DFT results

With DFT-PBEsol, we obtain for rhombohedral In5N2P2Sb (space group R3m) a volume of 22.6 Å³/atom. Calculations on orthorhombic Pb2GeMgTe4 (space group Cmmm) (external pressure of 6 GPa) with SOGGA yield a volume of 26.8 Å³/atom. With DFT-PBEsol, we obtain for tetragonal TiTa4Cr5 (space group P4/mmm) a volume of 14.2 Å³/atom. Calculations on cubic Pt7In (space group Fm-3m) with DFT-r2SCAN yield a volume of 15.7 Å³/atom. Calculations on ZnTl2CdF6 (space group P4/mmm) (at 3 GPa) with DFT-r2SCAN yield a volume of 15.2 Å³/atom. Calculations on orthorhombic TaTi3Co12 (space group Immm) (external pressure of 1.5 GPa) with MACE-MPA-0 (machine-learned potential) yield a volume of 11.9 Å³/atom. With DFT-PBEsol, we obtain for hexagonal AlP (aluminum phosphide) (space group P63/mmc) a volume of 19.4 Å³/atom. Calculations on PtN2 (space group Pa-3) (+1.6% biaxial strain in the (001) plane) with DFT (LDA) yield a volume of 9.3 Å³/atom.